DFT results

When TiAgAl [P6_3/mmc, no. 194] (with the lattice vectors of TiPdAl) is calculated with DFT-PBEsol (remark: without LO-TO splitting), the highest zone-center phonon is 319 cm-1.
We ran PET-OMAD-S (machine-learned potential) on La2PdIrMg4 [Amm2, no. 38] (remark: without LO-TO splitting) and found that its highest zone-center phonon is 253 cm-1.
We ran rVV10 on Mo2ReSSe5 [Cm, no. 8] (-2.4% isotropic strain within the (001) plane) (remark: doubtful: the cell may not be fully relaxed; without LO-TO splitting) and found that its highest zone-center phonon is 362 cm-1.
When tungstic oxide [P-42_1m, no. 113] (ε_biax = +1.5% in the (001) plane, all other strains zero) is calculated with MACE-MPA-0 (machine-learned potential) (remark: without LO-TO splitting), the highest zone-center phonon is 949 cm-1.